DFT results

At the Boltzmann equation in the hybrid HSE06 level, AgAlTe2 in I-42d (temperature: 300) shows a HSE06-BTE ⟨κ<sub>l</sub>⟩ at room temperature of 1.96 W/(m K), a LTC in the most thermally resistive direction at room temperature from the phonon Boltzmann equation at the HSE06 level of 1.88 W/(m K), a lattice thermal conductivity anisotropy ratio κ<sub>max</sub>/κ<sub>min</sub> at room temperature (BTE, HSE06) of 1.06, a mean relative phonon linewidth at room temperature (BTE, HSE06) of 2.23 % and an off-diagonal share of the lattice thermal conductivity at room temperature in an HSE06 BTE calculation of 3.97 %.